The O_{N}–Be_{B} pair in cubic BN was studied in HSE, where its E_bind (positive means attraction) for p-type limit, E_F = E_v equals 1.54 eV, its E_bind (positive means attraction) for E_F = E_v + E_g/2 equals 1.54 eV, its E_bind (positive means attraction) for n-type limit, E_F = E_c equals 0.78 eV and its E_bind (positive means attraction) for neutral defects equals 6.97 eV.
V_{Nb}⁰ in A15 Nb3Al (Pm-3n) (Nb-rich) was studied in r²SCAN, where its defect formation energy (no ionic relaxation) equals 2.45 eV and its net moment change equals 0.0 Bohr magnetons.
Pt_{i} in Rb2PtCl6 (Fm-3m) was studied in r2SCAN+rVV10 with HSE06 band edges (remark: further charges may be stable), where its unpaired electron count at charge +4 equals 0.00, its unpaired electron count at charge +2 equals 0.00, its unpaired electron count at charge +1 equals 1, its unpaired electron count at charge 0 equals 0.00, its unpaired electron count at charge -1 equals 1 and its unpaired electron count at charge -2 equals 0.00.
A randomly mixed alloy of LaV0.5Cr0.5O3 (P2_1/c) was studied in r2SCAN+U, where its volume per atom equals 12 Å³ per atom.
Within r2SCAN+rVV10, a randomly mixed alloy of HgCdTe (88.6% Hg) (F-43m) is found to have a formation energy per atom of -0.2 eV per atom.
Within r2SCAN with HSE06 band edges, V_{O} in Al17O21N3 (P1) (site 1a at 0.84 0.58 0.82, in the growth that favours it most) (remark: further charges may be stable) is found to have a ΔE_f(q = +2) with the Fermi energy at the VBM of -3.43 eV, a ΔE_f(q = +1) with the Fermi energy at the VBM of -1.23 eV and a ΔE_f(q = 0) with the Fermi energy at the VBM of 1.58 eV.
The (10-11) facet of Ce3TiSb5 (P6_3/mcm) (Sb-terminated, with Ce beneath) was studied in r2SCAN+rVV10, where its electron work function equals 4.2 eV.
NiPt4 (I4/m) was studied in r²SCAN, where its formation energy per atom equals -0.1 eV per atom.
Within r2SCAN with HSE06 band edges, Mg_{Li} in wurtz-stannite Li2CdSiS4 (in the growth that favours it most) (remark: further charges may be stable) is found to have a ΔE_f(q = +1) with the Fermi energy at the VBM of -1.87 eV and a ΔE_f(q = -1) with the Fermi energy at the VBM of 5.57 eV.
N on O's site in NbO2 (P21/c) (site 4e at 0.12 0.73 0.4) was studied in r2SCAN with HSE06 band edges (remark: further charges may be stable), where its transition level (-/+) above E_v equals 0.69 eV and its transition level (-/+) below E_c equals 0.49 eV.
The (100) facet of Rb3AuPb4 (Pmmn) (Pb-terminated, with Rb3AuPb2 beneath) was studied in r²SCAN, where its surface formation energy equals 0.2 J m-2.
Li_{Zn} in AgZn2AlSe4 (I-42m) was studied in r2SCAN with HSE06 band edges (remark: further charges may be stable), where its acceptor level (-/0) above E_v equals 0.49 eV and its acceptor level (-/0) below E_c equals 1.72 eV.
Li on In's site in Li2In2SiSe6 (Cc) (site 4a at 0.34 0.07 0.01) was studied in HSE (remark: further charges may be stable), where its transition level (2-/0) above E_v equals 1.02 eV and its transition level (2-/0) below E_c equals 1.44 eV.
Within r²SCAN, the (110) surface of Si7C (P-43m) (ending in Si3C over Si) is found to have an electron work function of 4.6 eV.
The (100) facet of In4GeS3 (I4/mmm) (In4GeS3-terminated, with In4GeS3 beneath) was studied in r²SCAN, where its out-of-plane displacement of outer germanium atoms (positive away from the slab centre) equals 0.16 angstrom and its out-of-plane displacement of outer sulfur atoms (positive away from the slab centre) equals 0.05 angstrom.
V_{Mg} in Ba2MgC6O6N6 (R-3) (in equilibrium with the phases into which the crystal would decompose) was studied in r2SCAN with HSE06 band edges (remark: further charges may be stable), where its ΔE_f(q = -1) with the Fermi energy at the VBM equals 7.28 eV and its ΔE_f(q = -2) with the Fermi energy at the VBM equals 8.84 eV.
The (001) surface of ZrPtZn5 (P4/mmm) (ending in half a plane of Pt over 2 Zn) was studied in r²SCAN, where its electron work function equals 4.2 eV.
Within r2SCAN+rVV10, CuSb6O8(SO4)2 (P-1) is found to have an exfoliation energy per unit area of 34.5 meV/Å^2, an energy cost per atom of exfoliating a layer of 55 meV atom⁻¹ and a rigid-layer exfoliation energy of 45.0 meV/Å^2.
N on O's site in YBiO3 (R3c) was studied in r2SCAN with HSE06 band edges (remark: further charges may be stable), where its full width at half maximum of the emission band at room temperature for electron capture at charge 0 equals 0.59 eV.
Within HSE, V_{As} in CuAu-I Ga0.5Al0.5As is found to have a spectral width of the emission at room temperature (h⁺ capture, initial q = 0) of 0.36 eV.
Within HSE, the (111) facet of spinel FeRh2S4 (Rh-terminated, with Fe beneath, from the bulk band edges) is found to have a CBM depth below vacuum of 2.9 eV.
Zr_{Sr} in Sr6ZrO8 (Fm-3m) was studied in r2SCAN with HSE06 band edges (remark: further charges may be stable), where its unpaired electron count at charge +2 equals 0.00 and its unpaired electron count at charge +1 equals 1.
Within r2SCAN with HSE06 band edges, F_{O} in brannerite-type MgV2O6 (C2/m) (site 4i at 0.35 0 0.89) is found to have a donor level (0/+) above E_v of 2.64 eV and a donor level (0/+) below E_c of 1.52 eV.
Within r²SCAN, the (11-20) facet of rhombohedral NiS (S-terminated, with Ni beneath) is found to have a surface formation energy of 0.7 J m-2.